## Ir3Na3Cs6OCl17 (space group P1, triclinic)
DFT-r2SCAN results
max. atomic spin moment m_s: 0.496 μ_B